intermetallic Hf3RhPd2Al3, (10-10)-oriented film, about 12 Å thick (on the ordered crystal's own axes), with Pt for the outermost Pd by DFT-LDA → density of states within about 0.2 eV of the Fermi energy 0.733 states/eV per atom
RbCuF3 (rubidium copper fluoride) (space group I4/mcm, tetragonal), (100) facet, 8.8 Å film by DFT (r2SCAN) → average nearest-neighbor distance ⟨dNN⟩ 2.052 Å, film thickness measured between the outermost atomic centers 8.343 Å, smallest interatomic separation 1.807 Å
intermetallic VIrRh2 (space group P4/mmm, tetragonal), neutral C interstitial defect, 32-atom cell by MVS → density of states within about 0.4 eV of the Fermi energy 0.697 states/eV per atom
intermetallic BaMgAuZn(11-20) surface (space group R3m, rhombohedral), 9.4 Å film by HSE12s+SOC (remark: doubtful: it includes the strain energy of another functional's geometry) → surface energy γ 0.66 J m-2
rhombohedral Bi2Se3 (space group R-3m, rhombohedral), Gd atom occupying a Bi lattice site, 1 in 14 by rVV10 → substitution energy -3.60 eV
intermetallic La3Ag3In (space group P-1, triclinic), Pb atom occupying an Ag lattice site (next to 1 Ag, 1 In and 7 La), 1 in 12 by hybrid DFT (HSE06) → substitution energy -1.03 eV
intermetallic Hf3ZrFe4(110) surface (space group P4/mmm, tetragonal), 4.4 Å film by DFT (PBEsol) → net magnetic moment μ 0.43 μB per atom
Cu2CoCrO4 (space group C2/m), N substituting for O (next to 3 Co and 1 Cu), 1 in 16 by DFT (PBEsol) (remark: doubtful) → net magnetic moment of the simulation cell (spin only) 0.048 Bohr magnetons, max. atomic spin moment ms 2.333 Bohr magnetons